DFT results

## α-cristobalite SiO2(101) with 4.9 single silanols per nm², band of the rock of CH3 bonded to Hf (mixed with the motion of the slab's own bonds; 3 modes per cell) at the reacting site after the step O-H* + Hf(MeCp)2Me(OMe) → O-Hf(MeCp)Me(OMe)* + MeCpH, 1.6 nm² cell
rev-vdW-DF2 results
remark: not checked against measurements; the product may have lower forms; less sure, as it couples to atoms that were held
infrared intensity per cell for polarization perpendicular to the surface: 7.3 km/mol